Simulation summary

With LAK, we obtain for F interstitial in a monoclinic ZrO2(010) stack sandwiched between TiN(001) electrodes, with 5.5 more O atoms per nm² (2.1 Å from the outermost electrode layer at interface 1, areal density 9.2×10¹³ cm⁻²) (remark: one site in one model; includes a wider rearrangement of the stack; not checked against measurements) a formation energy with EF at the electrode Fermi level, relative to F2 molecules of -3.08 eV.

Calculations on Al_Hf in the TiN(001)–m-HfO2(010)–TiN(001) capacitor stack with 7.5 surplus O per nm² (site in the monoclinic-phase HfO2 film with 7 O bonds, 10.8 Å from the electrode's outermost plane at interface 2, 9.4×10¹³ cm⁻²) with LAK (remark: one site in one model; not checked against measurements) yield an E^f with the electron chemical potential at the electrode Fermi level, referred to elemental fcc Al and hcp Hf of 2.82 eV.

With r2SCAN meta-GGA, we obtain for F_O in the Ti3AlC(001)–m-HfO2(001)–Ti3AlC(001) capacitor stack (site in the monoclinic-phase HfO2 film with 3 Hf bonds, 8.6 Å from the electrode's outermost plane at interface 1, 7.5×10¹³ cm⁻²) (remark: one site in one model; far spins add noise; not checked against measurements) a formation energy at the Fermi energy of the electrode, using F2 and O2 molecules as chemical potential references of 1.04 eV.

Calculations on interstitial F in a stack of orthorhombic Hf0.5Zr0.5O2 between TiN(111) electrodes with 5.6 more O per nm² (2.4 Å from the outermost electrode layer at interface 1, areal density 6.3×10¹³ cm⁻²) with DFT (PBEsol) (remark: one site in one model; not checked against measurements) yield a formation energy with EF at the electrode Fermi level, relative to F2 molecules of -3.42 eV.